Q: What does DFT-PBEsol give for Cu4PdSc [No. 216]?
A: The calculated bandgap energy is 0.00 eV.